Calculated properties

Compound	Space group	Case	Method	Remark	Formation energy from the elements [eV/atom]
GaMn$_2$CrN	#123	ordered, space group P4/mmm, 33% unlike pairs	PW91	doubtful: it includes the strain energy of another functional's geometry	-0.27